Crystal & Symmetry & System & Theory & Mean Te 3d5/2 BE (with core hole) [eV] & Span of 3d5/2 XPS binding energies over all tellurium sites [eV] \\
\hline
Sb$_7$Te$_{13}$ & P$\bar{3}$m1 & element: Te & r2SCAN, with a core hole & 572.87 & 1.63 \\